With r²SCAN, we obtain for an O atom (bonded to 3 In and 1 Ga at 1.87 to 2.42 Å) in low-density a-InGaZnO4 model with ρ = 4.75 g·cm⁻³ (melt-quench model no. 1, without defects) (remark: such values missed their lab check; a learned potential made the glass) a ¹⁷O NMR quadrupolar coupling parameter C_Q of 4.94 MHz and an asymmetry parameter of the nuclear quadrupole interaction of 0.56.